Computed values

We ran hybrid DFT (HSE06) on MgNiCuZn (#216) and found that its elastic tensor component C44 is 76.25 GPa and its Poisson's ratio (Voigt–Reuss–Hill average) is 0.343.
When Ta2NbPd (#123) is calculated with DFT (PBEsol), the volume is 16.7 Å³/atom.